Calculated properties

crystal; system; method; remark; result
thermal ALD of Mo on Mo(110) from Mo(C6H6)2, then NH3, then H2; doses: 10 Pa for 2 s then 100 Pa for 10 s then 100 Pa for 10 s, with 5 s purges; a mean-field microkinetic model on RPBE//rev-vdW-DF2 (worse than guessing on published processes); "this model missed its lab check; the model has no sink for the precursor's carbon, so any that stays limits growth; no growth of Mo, with solid Mo2C favoured; that may be false, as this functional puts deposition too far uphill; the precursor alone deposits more if its residues can form a compound; a gap in growth may be false, as a full layer can jam in the model"; net Mo growth per cycle at 300 °C 0.00 atoms/nm²
thermal ALD of Mo2N by sequential MoO2Br2 and then N2H4 exposures on Mo/N-terminated β-phase Mo2N(001); doses: 10 Pa for 2 s then 100 Pa for 10 s, with 5 s purges; a mean-field microkinetic model on optB88-vdW//rev-vdW-DF2 (worse than guessing on published processes); "this model missed its lab check; the model lacks some of a nitride's states, so a lack of growth may be false; saturation is unsure, as dense layers rebuild the surface; no growth of Mo2N; that may be false, as this functional puts deposition too far uphill"; "net Mo growth per cycle at 100 °C 0.00 atoms/nm²; net N growth per cycle at 100 °C 0.00 atoms/nm²; net Mo growth per cycle at 200 °C 0.00 atoms/nm²; net N growth per cycle at 200 °C 0.00 atoms/nm²; net Mo growth per cycle at 300 °C 0.012 atoms/nm²; net N growth per cycle at 300 °C 0.012 atoms/nm²"
thermal ALD of MoSi2 on Si-terminated tetragonal MoSi2(112) from Mo((CH3)3CN)2(N(CH3)2)2, then SiH4, then H2; doses: 10 Pa for 2 s then 100 Pa for 10 s then 100 Pa for 10 s, with 5 s purges; a mean-field microkinetic model on optB88-vdW//rev-vdW-DF2 (worse than guessing on published processes); "this model missed its lab check; growth from the precursor alone may be false; the model has no sink for the precursor's carbon, so any that stays limits growth; saturation is unsure, as dense layers rebuild the surface; no growth of MoSi2, with solid Si3N4 favoured; that may be false, as this functional puts deposition too far uphill"; "net Mo growth per cycle at 100 °C 0.00 atoms/nm²; net Si growth per cycle at 100 °C 0.0067 atoms/nm²"
thermal ALD of Mo5Si3 on Si-terminated Mo5Si3(110) using MoCl4 and then SiH2I2; doses: 10 Pa for 2 s then 100 Pa for 10 s, with 5 s purges; a mean-field microkinetic model on optB88-vdW//rev-vdW-DF2 (worse than guessing on published processes); "this model missed its lab check; some by-products' volatility is assumed; self-limited growth, off the film's composition; the amount may depend on the film's assumed reach; the outcome rests on a by-product's vapour pressure, which is very unsure"; "net Mo growth per cycle at 400 °C 9.9 atoms/nm²; net Si growth per cycle at 400 °C 20 atoms/nm²"